DFT results

Cd4Hg2SeTe5 (space group Cm), at 2 GPa / WC / theoretical min. direct gap 0.207 eV
ScPb (space group Pnma, no. 62) / PBEsol / Debye characteristic temperature from elastic data 203.0 K
MgMoN2 (space group P-6m2, no. 187) / HSE06 / theoretical E_gap 0.0 eV
BaCaHf2O6 (space group Fm-3m, no. 225), cell parameters taken from BaSrHf2O6 / r2SCAN / theoretical min. direct gap 4.215 eV
CaBrCl (space group Cmmm, no. 65) / PBEsol / atomic volume 30 Å³/atom
La4Ge2SSe (space group Imma, no. 74), ordered, space group Imma, 62% unlike pairs / PBEsol / atomic volume 28 Å³/atom
C18H4Cl4As4S4 (space group P-1, no. 2) / r2SCAN+D3(BJ) (remark: doubtful: the cells may differ in a second way, such as a distortion that only some of them made, so their differences needn't come from the stated change) / CBM effective mass 2.80 m0
Ti3SiB (space group Cmcm, no. 63), at 6 GPa / r2SCAN / lattice parameter a 3.332 Å / b-axis length 9.823 Å / length of lattice vector c 8.339 Å / mass per unit volume 4.441 g/cm3 / avg. NN distance r_NN 2.253 Å / shortest B–neighbor distance in the first coordination shell 2.154 Å